Computed values

baddeleyite-type hafnium(IV) oxide, Co interstitial, charge +2, spin 1/2, about Ci symmetry, nucleus: O with 4 Hf at 2.17 to 2.23 Å, 3.1 Å from the atom with the most spin, mean of 2 alike
functional: r²SCAN on HSE06 geometries
quadrupolar coupling constant χ of oxygen-17: -0.59 MHz
spin-up minus spin-down electron count in the atom's Voronoi cell: 0.001 electrons

α-quartz silicon(IV) oxide [#154], P dopant on an O site, charge 0, spin 1/2, about C1 symmetry, nucleus: O with 2 Si at 1.61 Å, 3.08 Å from the atom with the most spin
functional: r²SCAN on HSE06 geometries
quadrupolar coupling constant χ of oxygen-17: -5.35 MHz
spin-up minus spin-down electron count in the atom's Voronoi cell: 0.027 electrons

α-Al2O3 [R-3c], C on O's site, charge -1, spin 1/2, about C2 symmetry, nucleus: O with 4 Al at 1.84 to 1.99 Å, 2.79 Å from the atom with the most spin, mean of 2 alike
functional: r²SCAN on HSE06 geometries
quadrupolar coupling constant χ of oxygen-17: 2.86 MHz
spin-up minus spin-down electron count in the atom's Voronoi cell: 0.011 electrons